Simulation summary

atomic Zn on Co(0001) by rev-vdW-DF2 (remark: this method missed its lab check on binding energies) -> harmonic ΔG_ads at 200 °C, 10 Pa -0.45 eV, harmonic ΔG_ads at 300 °C, 10 Pa -0.26 eV, harmonic ΔG_ads at 400 °C, 10 Pa -0.06 eV
gas-phase reaction HfCp2Cl2 + cyclo[NHSiH2NHSiH2] → Hf(cyclo[NSiH2NHSiH2])Cp2Cl + HCl, second reactant: a molecular model of a silazane ring of two Si; surface modeled: silicon nitride by ωB97M-V//ωB97X-D3(BJ) (remark: not checked against measurements; a structure keeps a stray imaginary mode) -> heat of reaction ΔH at 298 K 65.0 kJ mol⁻¹, molar Gibbs energy change on reaction at 100 °C and a pressure of 1 bar 77.4 kJ mol⁻¹, molar Gibbs energy change on reaction at 200 °C and a pressure of 1 bar 81.2 kJ mol⁻¹, molar Gibbs energy change on reaction at 300 °C and a pressure of 1 bar 85.0 kJ mol⁻¹, molar Gibbs energy change on reaction at 400 °C and a pressure of 1 bar 88.8 kJ mol⁻¹
bare monoclinic ZrO2(-111), etch step CF3I(g) → CF3 (on 1 O and 1 Zr) + I (on 2 Zr) (CF3I breaking its C-I bond), 1.33 nm² cell by HSE06-D3(BJ)//r²SCAN+rVV10 (remark: not checked against measurements) -> energy of adsorption before reaction (negative = favourable) -0.76 eV, E_rxn (product minus isolated reactants) -3.13 eV
amorphous In-Zn-O with In:Zn = 1:3, Zn atom (neighbours O at 1.93, 1.95, 2.03 and 2.05 Å; nearest metal Zn at 2.55 Å; 1.83 Å from the defect) at an O vacancy (charge +2; the missing O was bonded to 2 In and 2 Zn; nearest metals Zn at 1.8 Å, Zn at 2.4 Å, In at 2.6 Å, Zn at 2.6 Å and In at 2.7 Å) by HSE06 on r²SCAN geometries (remark: such values missed their lab check; a learned potential made the glass) -> C_Q (e²qQ/h) of ⁶⁷Zn 18.1 MHz, electric-field-gradient (EFG) asymmetry η 0.47
F-43m SiGe containing 2.2×10²⁰ cm⁻³ of In_Ge defects (0.926% of Ge sites), periodically doped ordered alloy, neutral impurities, r2SCAN cell parameters from before doping, excluding SOC by r2SCAN (remark: the same calculation in HSE06 missed its lab check) -> m*h,opt 0.300 mₑ, unscreened plasma frequency 0.999 eV
amorphous In-Ga-Zn oxide (In:Ga:Zn = 2:1:1), O atom (neighbours In at 2.05 Å (which has 5 O), In at 2.12 Å (5 O), In at 2.13 Å (6 O)), defect-free, quenched sample 6 by r2SCAN (remark: not checked against measurements; a learned potential made the glass) -> initial-state ΔBE(O 1s) vs. the O mean in the defect-free film -0.16 eV
rhodium silicide [P2_13, cubic], freestanding 0.64-nm-diameter nanowire oriented along the [111] direction, 20 atoms per unit cell, composition Rh10Si10 by PBEsol + non-self-consistent spin-orbit coupling on rescaled r²SCAN geometries -> electronic DOS per atom at the Fermi energy (smearing applied, Fermi energy in the bandgap) 0.204 states/(eV atom)
low-density amorphous InGaZnO4 (4.75 g/cm³), O atom (bonded to 2 Ga and 1 Zn at 1.85 to 2.11 Å), pristine, quenched model 2 by LAK on r²SCAN geometries (remark: such values missed their lab check; a learned potential made the glass) -> C_Q(¹⁷O) 4.86 MHz
a free-standing (112) film of 6 cation layers cut from anatase (I41/amd) TiO2, with 1 H2O taken up on each face per 29 Å² cell by PBEsol on r²SCAN+rVV10 geometries (remark: the same calculation in r2SCAN+rVV10 missed its lab check) -> surface energy (mean of both faces, relative to the crystal and free H2O at 0 K) 0.22 J/m2, binding energy per adsorbed H2O relative to the pristine film (negative for favorable binding) -1.204 eV
YAg2 [I4/mmm, tetragonal], r2SCAN-relaxed structure by PBEsol + Boltzmann transport with a constant mean free path (remark: not checked against measurements) -> three-axis-averaged transverse orbital Δρ/ρ(0) at Bℓ = 100 T nm (ℓ the mean free path) 0.63 %, three-axis-averaged transverse orbital Δρ/ρ(0) at Bℓ = 1000 T nm (ℓ the mean free path) 24 %, longitudinal orbital magnetoresistance Δρ/ρ at Bℓ = 100 T nm, averaged over three axes 0.31 %, longitudinal orbital magnetoresistance Δρ/ρ at Bℓ = 1000 T nm, averaged over three axes 14 %
clean (111) surface of copper, O atom (bonded to C; one of 2 alike) of intact adsorbed CoCp(CO)2, surface concentration Γ = 1.14 nm⁻² by r²SCAN on r²SCAN+rVV10 geometries -> atoms-in-molecules (AIM) charge on O in the ground state -1.16 e, final-state partial charge on O from Bader analysis, including the charge of the core hole -0.76 e, adsorbate Bader electron gain in the core-hole state (overstates charge transfer) 0.91
La/Al co-doped SrTiO3 perovskite (1 La replacing Sr and 1 Al replacing Ti per 4 f.u.), (001) film, biaxial strain ε = -1%, minimum-energy configuration among those sampled, P2 by r²SCAN+rVV10 (remark: not checked against measurements; for one orientation of the dopants) -> average distance from Sr to its bonded neighbors 2.699 angstrom, minimum first-shell bond length R_min of Sr 2.584 angstrom, effective coordination number of Sr 11.2, Δr_max(Sr) from the ideal site 0.08 angstrom, average distance from La to its bonded neighbors 2.656 angstrom, minimum first-shell bond length R_min of La 2.543 angstrom
c-silicon, Ge interstitial defect (Ge_i), total magnetic moment 1 μB for q = +1 and 0 μB for q = 0, metastable configuration at q = 0 by HSE06 + one-dimensional multiphonon theory (remark: one charge is never the lowest (negative U); from an extrapolated curve; such values missed their lab check badly, and real capture can be far faster) -> hole capture cross section by direct multiphonon emission at room temperature for the defect in charge state 0 1.6e-18 cm², hole capture cross section by direct multiphonon emission at 150 K for the defect in charge state 0 1.2e-20 cm², hole capture cross section by direct multiphonon emission at 450 K for the defect in charge state 0 1e-17 cm², direct multiphonon hole capture coefficient at room temperature for the defect in charge state 0 2.5e-11 cm³/s, apparent activation energy Eσ for hole capture at charge 0, from the cross-section near 300 K 0.14 eV
reaction H2O + SiH(SiH3)2(SiH2OH) → SiH2(OH)2 + SiH2(SiH3)2 in aqueous solution, 1 molar in pure water, molecules treated as undissociated, explicit solvent omitted by LC-ωPBE-D3(BJ)/SMD//B3LYP-D4 (remark: checked against only a few measurements) -> Gibbs free energy of reaction at 25 °C -94.2 kJ mol⁻¹
Ta⁺ + OH + 2e⁻ product channel in the electron ionization of gas-phase Ta(OH) by PBE0-D3(BJ)//ωB97X-D3(BJ) (remark: not checked against measurements; an atom's spin-orbit lowering may be too small) -> thermochemical threshold Eth(0 K) 12.10 eV
alpha-Al2O3 [R-3c], Ni on Al's site, charge +1, no free-carrier scattering, 1e20 defects/cm³ by HSE06 (partly with r²SCAN force constants) + T-matrix and Boltzmann transport (remark: the same calculation in r2SCAN missed its lab check on dopants that give free carriers; the defect's scattering is probably a little low) -> in-plane (⊥ c) lattice thermal conductivity at room temperature 33.6 W/m-K, κph(300 K) along c 35.2 W/m-K
substitutional Hf on one Si site 2.5 Å below the Si-terminated (112) surface of tetragonal MoSi2 by r²SCAN+rVV10 on rescaled rev-vdW-DF2 geometries (remark: the same calculation in rev-vdW-DF2 missed its lab check on pure metals) -> ΔE_sub (Hf from Hf(s), Si to Si(s)) 0.90 eV, E_segr from a like site at 4.4 Å depth to this site (negative if exothermic) -0.24 eV
electron-attachment-induced fragmentation of gaseous Hf(NCO) into NCO⁻ and a neutral hafnium atom by PBE0-D3(BJ)//ωB97X-D3(BJ) (remark: not checked against measurements; an atom's spin-orbit lowering may be too small) -> thermochemical threshold Eth(0 K) 1.83 eV
the aqueous cleavage of the Si-Si bond of Si(SiH3)2(OH)-SiH3 (a cluster model of silicon) by OH⁻, 1 further explicit water, etchant at 1 mol/L, associative path by r²SCAN-D4/SMD//B3LYP-D4 (remark: this method missed its lab check; the change with temperature is unreliable; with so few waters the separated reactants lie too high, so the etchant seems too reactive) -> base-10 logarithm of the per-bond Eyring rate in s⁻¹ at 80 °C and an etchant concentration of 1 mol L⁻¹ 3.4
dissociation of gaseous BCl(NH2)2⁺ into B(NH2)2 and Cl⁺ by ωB97M-V//ωB97X-D3(BJ) (remark: not checked against measurements) -> energy of dissociation at 0 K 8.75 eV
the gas-phase dissociative electron attachment e⁻ + TaO(OH) → TaO⁻ + OH by PBE0-D3(BJ)//ωB97X-D3(BJ) (remark: not checked against measurements) -> thermochemical threshold Eth(0 K) 4.09 eV
amorphous oxide with a metal composition of In:Ga:Zn = 1:2:1, Ga atom (bonded to 4 O; 2.95 Å from the defect) at interstitial H (charge +1; as a hydroxyl; nearest metals Ga at 2.5 Å, In at 2.7 Å, Zn at 2.7 Å, In at 2.9 Å and Ga at 2.9 Å) by LAK on r²SCAN geometries (remark: such values missed their lab check; a learned potential made the glass) -> ⁷¹Ga C_Q 13.8 MHz
4H-SiC(0001), with one OH on each top Si atom, Hf atom (bonded to 4 O, and to 3 O of the surface) of intact adsorbed Hf(OMe)4, coverage 1.02 per nm² by PBEsol ΔSCF on r²SCAN+rVV10 geometries (remark: its lab check passed, but had no case like this; an idealized termination; its calibration, in a metal, may not carry over; less sure for a transition metal in a compound) -> Hf 4f7/2 core-electron binding energy (CEBE) from the adsorbate-free substrate's vacuum level on a scale anchored to one measured line 20.62 eV
amorphous oxide with a metal composition of In:Ga:Zn = 1:4:1, Zn atom (bonded to 5 O; 2.82 Å from the defect) at interstitial H (charge +1; as a hydroxyl; nearest metals Ga at 2.3 Å, Zn at 2.5 Å, Ga at 2.5 Å, Ga at 2.5 Å and Zn at 2.8 Å) by r2SCAN (remark: not checked against measurements; a learned potential made the glass; without the cell's charged background, about 0.2 eV higher per unit of positive charge; with the core hole its sign may differ) -> initial-state ΔBE(Zn 1s) vs. the Zn mean in the defect-free film 0.52 eV, initial-state zinc 1s core-electron binding energy minus that of the same atom without the defect 0.13 eV